Compound	Symmetry	System	Method	Result
MoFe2P12	Pbcn, no. 60	germanium at the phosphorus position, position 8d, fractional coordinates 0.17, 0.02, 0.8, growth limit with the lowest E_form for this defect	r²SCAN with HSE06 band edges	formation energy with Fermi level at valence band top (charge 0) 1.05 eV; formation energy with Fermi level at valence band top (charge -1) 1.09 eV
Pb4Zr3TiO12	P1, no. 1	zirconium-on-titanium antisite	r²SCAN with HSE06 band edges	unpaired electrons (charge +1) 1; unpaired electrons (charge 0) 0.00
AgZnInSe3	Cm	Sn on In's site	r²SCAN+rVV10 with HSE06 band edges	transition level above valence band (+1/0) 0.94 eV; transition level below conduction band (+1/0) 0.01 eV
Hg2(AsO4)F	C2/c	F on O's site, site 8f at 0.09 0.06 0.14	r²SCAN with HSE06 band edges	transition level above valence band (+1/0) 2.18 eV; transition level below conduction band (+1/0) 0.03 eV
TaTe5	Cmcm, no. 63	-	r²SCAN+rVV10	exfoliation energy 18.1 meV/Å²; exfoliation energy 80 meV/atom; layer states at Fermi level 0.28 per eV per atom; layer work function 4.15 eV; layer thickness between outermost nuclei 4.76 Å
zinc-blende CdTe	F-43m	In on Cd's site next to a vacancy of Te	HSE06	binding energy (positive if they attract) (Fermi level at the valence band's top) -0.92 eV; binding energy (positive if they attract) (Fermi level at mid-gap) -0.13 eV; binding energy (positive if they attract) (Fermi level at the conduction band's bottom) 0.73 eV; binding energy (positive if they attract) (between neutral defects) 0.62 eV
In2TiO5	Pnma, no. 62	tin at the indium position, Wyckoff position 4c at (0.17, 0.25, 0.74), growth conditions giving the defect its lowest formation energy	r²SCAN with HSE06 band edges	formation energy with Fermi level at valence band top (charge +1) -3.06 eV; formation energy with Fermi level at valence band top (charge 0) 0.62 eV
wurtzite BeO	P63mc, no. 186	fluorine–vacancy complex (F(O)–V(Be))	r²SCAN	metastable transition level above valence band (-2/-3) 7.68 eV
Cu2ZnGeTe3S	Cm, no. 8	hydrogen interstitial, Δμ at the growth limit of lowest defect ΔH_f	r²SCAN+rVV10 with HSE06 band edges	formation energy with Fermi level at valence band top (charge +1) 1.45 eV; formation energy with Fermi level at valence band top (charge 0) 1.91 eV; formation energy with Fermi level at valence band top (charge -1) 2.64 eV
C10Cl8	P21/c, no. 14	chlorine vacancy, Wyck. 4e, frac. coords [0.25, 0.57, 0.26]	r²SCAN+rVV10 with HSE06 band edges	transition level above valence band (0/-1) 2.23 eV; transition level below conduction band (0/-1) 0.69 eV
GaS	P63/mmc, no. 194	-	HSE06	calculated layer band gap 3.26 eV
MgVO3	Cmcm, no. 63	(101) surface, terminated by MgVO3 over MgVO3, from the bulk band edges	HSE06	electron affinity 1.93 eV